{"compound": "Fe2O3", "space_group": "R-3c, rhombohedral", "system": "(10-11)-oriented surface, 7.8 Å thin film", "experiment": "Fe2O3 (haematite, R-3c): mean surface energy 1.357 J/m² (surface free energy in vacuo)", "method": "rigid-ion Morse (force field)", "γ_surf [J/m²]": 4.16}
{"compound": "SnCO4", "space_group": "I-4, tetragonal", "method": "PBE", "a-axis length [angstrom]": 4.842, "c-axis length [angstrom]": 6.725, "mass per unit volume [g/cm^3]": 4.101, "⟨dNN⟩ [angstrom]": 1.504, "min. internuclear distance [angstrom]": 1.404}
{"compound": "CsRbNaScF6", "space_group": "F-43m", "method": "SevenNet-l3i5+D3(BJ) (machine-learned potential)", "mean atomic volume [Å^3/atom]": 16.9}
{"compound": "In5P3Sb2", "space_group": "R3m, rhombohedral", "method": "PET-OMat-S (machine-learned potential)", "C44 [GPa]": 20.65, "Poisson's ratio from the Hill-averaged bulk and shear moduli": 0.287, "theoretical Vickers hardness (Hv, empirical model) [GPa]": 3.396}
{"compound": "cubic BaZrO3", "system": "neutral Ba_Zr defect, 35-atom supercell, elemental reference states", "method": "SevenNet-l3i5 (machine-learned potential)", "E_form [eV]": 8.96}
{"compound": "PbSnBr4", "space_group": "C2/m, monoclinic", "system": "sheet, 2 ML", "method": "WC", "EA [eV]": 4.33}
{"compound": "MgSn2O3", "space_group": "Cmme", "system": "sheet, 2 layers", "method": "PBE+D3(BJ)", "EA [eV]": 3.57}
{"compound": "In2GaAlO6", "space_group": "Cm, monoclinic", "system": "neutral V_O defect (site 1 of 6), 30-atom supercell, elemental reference states", "method": "PW91", "remark": "doubtful: it includes the strain energy of another functional's geometry", "E_form [eV]": 3.61}
{"compound": "FeB-type TiSi", "space_group": "Pnma", "system": "(100) surface, 12.9 Å film", "method": "PET-OMat-S (machine-learned potential)", "γ_surf [J/m²]": 2.27}
{"compound": "MoSi2-type Ti2Zn", "space_group": "I4/mmm, tetragonal", "system": "Cd_Zn defect, 1 out of 9", "method": "PBEsol", "a-axis length [angstrom]": 2.970, "c-axis length [angstrom]": 10.81, "average bond length at the dopant site (12 nearest neighbors) [angstrom]": 2.857, "atomic volume change ΔΩ/Ω0 [%]": 1.534}
{"compound": "InGaSb2", "space_group": "P3m1, trigonal", "method": "PBEsol", "lowest zone-centre optic mode frequency (negative when imaginary) [1/cm]": 30.54}
{"compound": "NaCrSSe", "space_group": "R3m", "system": "(11-20) surface, 3.7 Å film", "method": "LDA", "remark": "doubtful: it includes the strain energy of another functional's geometry", "γ_surf [J/m²]": 0.70}